KScMo2O8 (P-3m1): calculated and measured properties

Density
- calculated, r2SCAN+rVV10: 3.3 g/cm³
- calculated, r2SCAN: 3.22 g/cm³
- expt.: 3.22 g/cm³ (directly measured density)
- expt.: 3.21 g/cm³ (X-ray density)